clean Cu(111) surface, reaction AlMe2(OiPr) → C5H12AlO* + H* (by C-H scission; AlMe2(OiPr) = isopropoxodimethylaluminium) at a full inhibitor layer of acetylacetone (enol) (bound by Hacac → C5H7O2* + ½ H2; 2.7 per nm²), slab cell with a surface area of 1.48 nm² by r2SCAN+rVV10 (remark: the inhibitors move aside, over an unknown barrier) → partial charge of the reacting Cu atom at the transition state from Bader analysis 0.19 e, partial charge of the reacting C atom at the transition state from Bader analysis -0.92 e, partial charge of the reacting H atom at the transition state from Bader analysis -0.12 e